{"formula": "YRh₂Sn", "sg": "P6₃/mmc", "case": "(101̄0) face, 3.8 Å thick layer", "xc": "DFT-PBEsol", "density of states within about 0.2 eV of the Fermi level [states/eV per atom]": 0.816}
{"formula": "Sc6S5", "sg": "C2/m", "case": "neutral S interstitial, 33-atom cell, S-rich", "xc": "DFT-PBEsol", "formation energy [eV]": -3.62}
{"formula": "TaRuP", "sg": "Pnma", "case": "substitutional Cr on the Ru site (Cr_{Ru}), 1 in every 8 substituted", "xc": "OFR2", "remark": "doubtful: it includes the strain energy of another functional's geometry", "substitution energy [eV]": 0.53}
{"formula": "Ti₅Ru₆Al", "sg": "Immm", "case": "(001) face, 12.9 Å thick layer", "xc": "DFT-HSE06", "calculated band gap [eV]": 0.00}
{"formula": "Mg₂MnSe₃", "sg": "Imm2", "case": "(100) face, 4.2 Å thick layer", "xc": "DFT-HSE06", "remark": "not the ground state", "electron affinity [eV]": 3.16}
{"formula": "Ca₂BiTaO₆", "sg": "R3̄", "case": "substitutional Sn on the Bi site (Sn_{Bi}), 1 in every 4 substituted", "xc": "MS-B86bl", "calculated widest gap near the Fermi level [eV]": 0.888, "calculated gap between filled and empty levels [eV]": 0.000}
{"formula": "Fe5Si3", "sg": "P63/mcm", "case": "Sb substituting for Fe (15-fold site), 1 in 20", "xc": "vdW-DF2", "remark": "doubtful: it includes the strain energy of another functional's geometry", "substitution energy [eV]": 3.83}
{"formula": "HfTe", "sg": "P6̄m2", "case": "(112̄0) face, 7.4 Å thick layer", "xc": "TM", "electron affinity [eV]": 3.57}
{"formula": "lanthanum monoxide (LaO)", "case": "(110) slab, thickness of about 10 Å, with substitution of the outermost La by Er", "xc": "DFT-r2SCAN", "density of states within about 0.2 eV of the Fermi level [states/eV per atom]": 0.686, "spin polarisation near the Fermi level [%]": -37.65, "largest spin moment on one atom [μB]": 2.674}
{"formula": "KInSbH", "sg": "R3m", "case": "neutral Sb vacancy defect (Vac_{Sb}), 52-atom simulation cell, with respect to the elemental phases", "xc": "DFT-PBEsol", "formation energy [eV]": 2.00}
{"formula": "WTi2O6", "sg": "P-31m", "case": "(10-10) surface, 8.6 Å film", "xc": "DFT-r2SCAN", "mean distance to the nearest neighbour [Å]": 1.909, "distance between the film's outermost nuclei [Å]": 7.076, "shortest distance between two atoms [Å]": 1.869}
{"formula": "In₂TiFCl₄", "sg": "P4/mmm", "xc": "DFT-HSE06", "largest spin moment on one atom [μB]": 0.870}
{"formula": "BaZn₂InSn", "case": "(100) slab, ~9 Å thick, indexed on the ordered crystal's axes, outermost In replaced by Ag", "xc": "vdW-DF-C09", "density of states within about 0.2 eV of the Fermi level [states/eV per atom]": 0.400}
{"formula": "2H-VSe2", "sg": "P63/mmc", "case": "sheet, 2 layers", "xc": "HSE06+D3(BJ)", "largest spin moment on one atom [μB]": 1.362}
{"formula": "Mg₂Cd₃STe₄", "sg": "R3m", "case": "(112̄0) face, 6.7 Å thick layer", "xc": "DFT-PBEsol", "calculated smallest direct gap [eV]": 1.868}
{"formula": "HfZr₂TiN₄", "sg": "C2/m", "xc": "rev-vdW-DF2", "density of states within about 0.4 eV of the Fermi level [states/eV per atom]": 0.377}